{"formula": "Pb2Ti4O9F2", "sg": "C2/m", "case": "+1% biaxial strain in the (010) plane", "xc": "DFT-r2SCAN", "average electron effective mass [mₑ]": 1.67}
{"formula": "rhombohedral CsIF6", "sg": "R-3", "xc": "DFT-r2SCAN", "average electron effective mass [mₑ]": 2.36}
{"formula": "Au3Bi3Te5Se", "sg": "Cm", "xc": "DFT-HSE06", "average electron effective mass [mₑ]": 0.16}
{"formula": "SrCF", "sg": "C2/m", "case": "-4.5% biaxial strain in the (001) plane", "xc": "SCAN+rVV10", "average electron effective mass [mₑ]": 0.86}
{"formula": "trigonal MgBe7S5Se3", "sg": "P3m1", "xc": "DFT-PBEsol", "average electron effective mass [mₑ]": 0.51}
{"formula": "triclinic C24H15NF6O8S8", "sg": "P-1", "xc": "rVV10", "average electron effective mass [mₑ]": 3.59}
{"formula": "Ag3AsO3", "sg": "R3c", "xc": "DFT-PBEsol", "average electron effective mass [mₑ]": 1.15}
{"formula": "monoclinic ScGa2AlN4", "sg": "Pm", "case": "[100]–[010] shear strain: +6.75%", "xc": "DFT-r2SCAN", "average electron effective mass [mₑ]": 0.28}
{"formula": "monoclinic LiH4PCO3", "sg": "P2_1/c", "xc": "DFT (LDA)", "average electron effective mass [mₑ]": 0.61}
{"formula": "rhombohedral CaTiCl6", "sg": "R-3", "xc": "DFT-r2SCAN", "remark": "doubtful", "average electron effective mass [mₑ]": 2.87}
{"formula": "rock-salt RbF", "xc": "TASK", "average electron effective mass [mₑ]": 0.51}
{"formula": "rutile SnO2", "sg": "P4_2/mnm", "case": "(100)-plane biaxial strain: -1.5%", "xc": "GLLB-SC", "average electron effective mass [mₑ]": 0.27, "observed": "unstrained SnO2 (rutile, P42/mnm): electron mass 0.24 m_e"}